At the r2SCAN level, trimagnesium diphosphide (Mg3P2) (space group No. 164) shows a mass density of 2.316 g/cc, a mean NN distance of 2.578 Å, a unit-cell edge length a of 4.136 Å, a c-axis lattice parameter of 6.528 Å and an avg. NN distance at the P site (7 neighbors) of 2.675 Å. Experiment gives Mg3P2 (Ia-3) a density of 2.055 g/cm³.

At the PBE+D3(BJ) level, aluminium monosulfide (AlS) (space group No. 186) (on the lattice of GaS) shows a mean NN distance of 2.322 Å and an avg. NN distance at the Al site (4 neighbors) of 2.383 Å.

At the PBEsol level, TaSiC2 (space group No. 160) shows a ΔEf of 0.11 eV atom⁻¹.

According to PET-MAD-S 1.6 (machine-learned potential), Pb2ZrTiO6 (space group I4mm) (-2.4% biaxial strain in the (001) plane) has an average volume per atom of 13.7 A^3/atom.